{"formula": "SrNiSnH2", "sg": "P63/mmc", "xc": "r²SCAN", "crystal density [g/cm^3]": 5.71, "formation energy with respect to competing phases [meV per atom]": 60, "atomization energy per atom [eV/atom]": 3.30, "electronic density of states at the Fermi level N(EF) [per eV per atom]": 0.48}